Calculated properties

formula  space group  system  measured  functional  remark  result
CdHgZn₃Se₅  #44  -  -  PET-OMAD-S (machine-learned potential)  -  atomic volume 24.7 Å³ per atom
AcKSe₂  #166  -3% biaxial strain in the (0001) plane  -  RS-DDH  -  calculated minimum vertical band gap 3.895 eV
Ga6PN3Sb2  Cm  -  -  r2SCAN+SOC  doubtful: it includes the strain energy of another functional's geometry  formation energy from the elements -0.06 eV atom⁻¹
Ta₂NbN₃  #190  -  -  DFT-HSE06  -  formation energy from the elements -1.30 eV atom⁻¹
Zn2AuCu  P4/mmm  -  -  rev-vdW-DF2  -  density of states N(E) averaged over approximately EF ± 0.2 eV 0.245 states/eV per atom; ⟨vF⟩ 12.23 10⁵ m/s
Pb2Se3S  Fmm2  -  -  DFT (LDA)  -  frequency of the highest optical mode at Γ in the computed cell 345.2 1/cm
zincblende aluminum arsenide  #216  -0.75% biaxial strain in the (110) plane  unstrained AlAs (zincblende, F-43m): smallest direct gap = 3.02 eV (300 K)  evGW0@r2SCAN  -  calculated minimum vertical band gap 3.363 eV
HfRuCu₄  #216  -  -  SCAN  -  atomic volume 12.9 Å³ per atom
Be2CuScTe4  I-42m  -  -  PET-OMat-S (machine-learned potential)  -  atomic volume 26.7 Å³ per atom
KTlSeS  Ima2  +1.5% uniaxial strain along [010]  -  DFT-PBEsol  -  wavenumber of the lowest-lying optical phonon at the Brillouin zone centre (negative if imaginary) 41.23 1/cm
ZrMnPt  #129  -  -  PBEsol+DMFT  not the ground state  long-time d-shell moment in the paramagnet (maximum over sites) 3.873 μ_B; maximum equal-time d-shell moment 3.970 μ_B
MgZnSSe  #160  +3% biaxial strain in the (10-10) plane  -  DFT-HSE06  -  calculated energy band gap 2.41 eV
BaSiP₂O₈  #12  -1% uniaxial strain along [010]  -  DFT-HSE06  -  calculated minimum vertical band gap 7.397 eV
AlInTe₂  #23  -  -  DFT-r2SCAN  -  formation energy from the elements -0.27 eV atom⁻¹
Sn₂SSe₃  #6  -  -  r2SCAN+D3(BJ)  without LO-TO splitting  top zone-centre optical mode 300 1/cm
Cs₂KRbAu₂P₂  #6  -  -  DFT (LDA)  -  calculated energy band gap 0.85 eV